{"formula": "amorphous InGaZnO4", "case": "In atom (bonded to 6 O; 3.66 Å from the defect) at an O vacancy holding one H (charge -1; as H on metal; the missing O was bonded to 2 Ga and 1 Zn; nearest metals Ga at 1.9 Å, Zn at 2.1 Å, Ga at 2.7 Å, Ga at 3.1 Å and Zn at 3.4 Å)", "xc": "HSE06 on r2SCAN geometries", "remark": "such values missed their lab check, which had only other elements; a learned potential made the glass; it may ionize in a larger cell; metals trap two of the electrons, and in HSE06 such forms are almost never as stable as charge +1; the sign means little, as η is near 1", "¹¹⁵In quadrupolar coupling constant C_Q [MHz]": -172}